DFT results

* Mg3Zn4O7 [Imm2]: MS1 calculated largest eigenvalue gap in the neighborhood of the Fermi level 1.935 eV, calculated HOMO-LUMO gap 1.935 eV
* Ca5As4P4 [C2/m], neutral Li at an interstitial site, 26-atom cell: DFT-HSE06 calculated largest eigenvalue gap in the neighborhood of the Fermi level 1.561 eV, calculated HOMO-LUMO gap 0.000 eV
* Al2BP2As [P3m1], neutral missing As atom, 54-atom cell: DFT-HSE06 (remark: doubtful) calculated largest eigenvalue gap in the neighborhood of the Fermi level 0.356 eV, calculated HOMO-LUMO gap 0.356 eV
* Cd5ZnTe6 [R3]: v2-sregTM calculated largest eigenvalue gap in the neighborhood of the Fermi level 1.122 eV, calculated HOMO-LUMO gap 1.122 eV